We ran DD-PBE0 on O_i in a-In-Ga-Zn-O (In:Ga:Zn = 10:1:1) (mean over sites) (remark: a learned potential made the glass; not checked against measurements, and a related check on crystals missed) and found that its (0/2-) defect level below the bottom of the conduction band is 0.89 eV and its (0/2-) defect level above the top of the valence band is 1.86 eV.

We ran r²SCAN on N on O's site in amorphous In2O3 (at an O site originally bonded to In at 2.09 Å, In at 2.10 Å, In at 2.17 Å) (remark: a learned potential made the glass; not checked against measurements, and a related check on crystals missed; a single hole may be bound too weakly; one site in one model) and found that its (+/0) defect level below the bottom of the conduction band is 0.92 eV and its (+/0) defect level above the top of the valence band is 0.03 eV.

When interstitial O in amorphous In-Ga-Zn oxide (In:Ga:Zn = 3:1:1) (at a site where it rests at charge 0 as a peroxide ion, with O bonded to Ga at 1.95 Å, Zn at 2.14 Å, In at 2.30 Å, and O bonded to Zn at 2.09 Å, In at 2.26 Å, In at 2.43 Å) is calculated with r²SCAN (remark: a learned potential made the glass; not checked against measurements, and a related check on crystals missed; a single hole may be bound too weakly; one site in one model; includes a lasting rearrangement of the glass), the (0/-) defect level below the bottom of the conduction band is 0.28 eV, the (-/2-) defect level below the bottom of the conduction band is 0.92 eV, the (0/-) defect level above the top of the valence band is 0.86 eV and the (-/2-) defect level above the top of the valence band is 0.22 eV.

When fluorine substituting for oxygen in amorphous indium gallium zinc oxide (In:Ga:Zn = 2:3:1) (at an O site originally bonded to Ga at 1.94 Å, Ga at 2.06 Å, In at 2.23 Å, In at 2.37 Å) is calculated with r²SCAN (remark: a learned potential made the glass; not checked against measurements; one site in one model), the (+/-) defect level below the bottom of the conduction band is -0.94 eV.

We ran HISS on N_O in amorphous In-Ga oxide (In:Ga = 1:2) (at an O site originally bonded to Ga at 1.89 Å, Ga at 2.10 Å, In at 2.21 Å, In at 2.24 Å) (remark: a learned potential made the glass; not checked against measurements, and a related check on crystals missed; one site in one model) and found that its (+/-) defect level below the bottom of the conduction band is 1.25 eV and its (+/-) defect level above the top of the valence band is 2.48 eV.

When chlorine substituting for oxygen in amorphous indium gallium zinc oxide (In:Ga:Zn = 1:1:2) (at an O site originally bonded to Zn at 1.94 Å, Zn at 2.00 Å, In at 2.12 Å, Ga at 2.14 Å) is calculated with HSE06 (relaxed in HSE06) (remark: a learned potential made the glass; not checked against measurements; one site in one model; includes a lasting rearrangement of the glass), the (+/-) defect level below the bottom of the conduction band is -0.59 eV.

When interstitial O in amorphous In-Ga-Zn oxide (In:Ga:Zn = 1:3:2) (at a site where it rests at charge 0 as a peroxide ion, with O bonded to Ga at 1.92 Å, Zn at 2.12 Å, and O bonded to Ga at 1.89 Å, Zn at 2.00 Å) is calculated with HISS (remark: a learned potential made the glass; not checked against measurements, and a related check on crystals missed; one site in one model), the (0/2-) defect level below the bottom of the conduction band is 1.48 eV and the (0/2-) defect level above the top of the valence band is 2.29 eV.

When nitrogen substituting for oxygen in amorphous indium gallium zinc oxide (In:Ga:Zn = 4:1:1) (at an O site originally bonded to Ga at 2.07 Å, In at 2.18 Å, In at 2.19 Å, In at 2.20 Å) is calculated with HISS (remark: a learned potential made the glass; not checked against measurements, and a related check on crystals missed; one site in one model), the (+/-) defect level below the bottom of the conduction band is 0.78 eV and the (+/-) defect level above the top of the valence band is 2.31 eV.